ZnTlGaSe2Te2 in C2, on the lattice of ZnInGaSe2Te2 by GGA-PBEsol (remark: doubtful: the gap is so narrow that the bands may be inverted) → electron effective mass 0.17 m_e
C4H4N8O2 in P21/c, -1.2% uniaxial strain along [001] by r2SCAN+D3(BJ) → electron effective mass 4.55 m_e
BeHgGe2P4 in I-4 by GGA-PBEsol (remark: doubtful) → electron effective mass 0.27 m_e
Sr2ZnF6 in I4/mmm by GGA-PBEsol → electron effective mass 0.53 m_e
Al8As3Sb5 in R3m by GGA-PBEsol → electron effective mass 0.10 m_e
SiF4 in C2/c by r2SCAN+D3(BJ) → electron effective mass 0.63 m_e
C2H5F6N2Bi in P21/c, on the lattice of C2H5F6N2Sb by r2SCAN+D3(BJ) → electron effective mass 1.90 m_e
IrBiS in P213, -1.2% uniaxial strain along [001] by TASK → electron effective mass 0.41 m_e
CsNaI2O6 in Pm by GGA-PBEsol → electron effective mass 0.57 m_e
KVSe2 in P63/mmc by SG4 → electron effective mass 0.99 m_e
C17H10N5O8Se4 in P-1 by rVV10 → electron effective mass 5.62 m_e
Na3TaSe3Te in Cmc21 by GGA-PBEsol → electron effective mass 1.07 m_e